formula, space group, system, method, remark, highest phonon wavenumber at q = 0 (without LO–TO splitting) [cm-1]
NiCuAl₂, P4/mmm, ε_biax = -1% in the (100) plane, PBEsol, without LO-TO splitting, 365
MgCdSSe, P3m1, -, vdW-DF-cx, without LO-TO splitting, 327